Simulation summary

1. 0.25 ML O(fcc)/Ir(111)-(2×2), surface O atom (bonded to Ir, and to C and Ga of the adsorbate; 1.0 Å above the adsorbate-free surface's top heavy atom) beside reacted GaEt3 (split into C2H5Ga (on Ir and O), C2H5 (on O) and C2H5 (on Ir)), θ = 0.98 nm⁻²: r²SCAN+rVV10 (remark: other products may be lower) oxygen–iridium bond length 2.16 Å, d(O–C_ads) 1.43 Å, d(O–Ga_ads) 1.94 Å